Calculations on oxygen vacancy near the interface of silicon (001) with Al2O3 (2.3 Å into the amorphous Al2O3 from interface 2, the lower (001) face of Si against Al2O3, at a site bonded to 3 Al) with DFT-HSE06 (remark: one site in one model) yield a net spin moment (charge state +1) of 1 μB, a shortest distance across the vacancy, Al-Al (charge state +1) of 3.28 Å and a largest Hirshfeld spin of one atom, on Al (charge state +1) of 0.53 μB.
Calculations on a Ga vacancy near the Al2SiO5/GaN(0001) interface (3.5 Å into the GaN from interface 1, the Ga face, (0001), of GaN against Al2SiO5, at a site bonded to 4 N) with DFT-HSE06 (remark: one site in one model) yield a net spin moment (charge state -1) of 2 μB, a shortest distance across the vacancy, N-N (charge state -1) of 3.47 Å and a largest Hirshfeld spin of one atom, on N (charge state -1) of 0.74 μB.
With DFT-HSE06, we obtain for C on Si's site with added H near the interface of SiO2 on Si0.75Ge0.25(001) strained to Si (3.5 Å into the Si0.75Ge0.25 from interface 1) (remark: one site in one model) a net spin moment (charge state -1) of 0.00 μB.
With DFT-HSE06, we obtain for an O vacancy near the interface of SiO2 on the polar faces of 4H-SiC (model 3) (4.4 Å into the amorphous SiO2 from interface 2, the C face, (000-1), of 4H-SiC against SiO2, at a site bonded to 2 Si) (remark: one site in one model) a net spin moment (charge state +1) of 1 μB, a shortest distance across the vacancy, Si-Si (charge state +1) of 3.62 Å and a largest Hirshfeld spin of one atom, on Si (charge state +1) of 0.68 μB.